With HSE06, we obtain for SnCr2K2O6 (C2/m) a calculated minimum direct band gap of 4.91 eV and a calculated band gap including spin-orbit coupling of 4.78 eV.

With r2SCAN, we obtain for LaAu2Al (Pnma) a volume per atom of 21.7 Å³/atom.

With r2SCAN+U+rVV10, we obtain for NaCu2ZrCl8 (P-1) a minimum copper–chlorine bond distance d_min of 2.23 Å, a minimum zirconium–chlorine bond distance d_min of 2.43 Å and a minimum sodium–chlorine bond distance d_min of 2.72 Å.

Calculations on Co8W (I4/mmm) with r2SCAN yield an EFG V_zz (W) of -8.17 ×10²¹ V/m² and an EFG asymmetry parameter η at the W site of 0.00.

Calculations on Pd14MnSc (P4/mmm) with r2SCAN yield a ΔE_f of -0.32 eV/atom.

With r2SCAN, we obtain for Cu2ZnMnS4 (I-42m) a compression modulus of 76 GPa.

With r2SCAN, we obtain for Pt7Ir (Fm-3m) an imaginary part of the interband dielectric function at 0.5 eV of 149, an imaginary part of the interband dielectric function at 0.75 eV of 69, an imaginary part of the interband dielectric function at 1 eV of 46, an imaginary part of the interband dielectric function at 1.25 eV of 37, an imaginary part of the interband dielectric function at 1.5 eV of 31 and an imaginary part of the interband dielectric function at 2 eV of 22.

Calculations on B2 nickel monosilicide with r2SCAN yield an imaginary part of the interband dielectric function at 0.5 eV of 24, an imaginary part of the interband dielectric function at 0.75 eV of 36, an imaginary part of the interband dielectric function at 1 eV of 52, an imaginary part of the interband dielectric function at 1.25 eV of 48, an imaginary part of the interband dielectric function at 1.5 eV of 39 and an imaginary part of the interband dielectric function at 2 eV of 19.

Calculations on VCrLaCaO6 (Pc) with r2SCAN+U shifted to the HSE06 gap yield a refractive index approximately perpendicular to (001) at a wavelength of 589 nm of 2.32, a real part of the refractive index for E ∥ b at 589 nm of 2.36 and a n (λ = 589 nm, E at 6° to a) of 2.41.

With r2SCAN, we obtain for Ga2Eu3P4 (C2/c) a 5d orbital population per Eu atom (occupied states) of 1.4, a 4f orbital population per Eu atom (occupied states) of 6.9, a DOS-weighted average of E − E_F over occupied Eu 4f states of -0.41 eV, a 4s orbital population per Ga atom (occupied states) of 1.0, a DOS-weighted average of E − E_F over occupied Ga 4s states of -8.32 eV and a 4p orbital population per Ga atom (occupied states) of 1.8.

With r2SCAN, we obtain for AuRb3F7 (P4/mbm) a 4p orbital population per Rb atom (occupied states) of 6.0, a VBM-referenced center of mass of the occupied Rb 4p partial DOS of -8.45 eV, a 5d orbital population per Au atom (occupied states) of 8.3, a VBM-referenced center of mass of the occupied Au 5d partial DOS of -5.20 eV, a 2p orbital population per F atom (occupied states) of 5.6 and a VBM-referenced center of mass of the occupied F 2p partial DOS of -3.18 eV.

With r2SCAN+rVV10, we obtain for Sn2InK2Cl7 (Imm2) an electron effective mass along the a axis of 0.15 m₀ and a conduction-band effective mass along c of 1.4 m₀.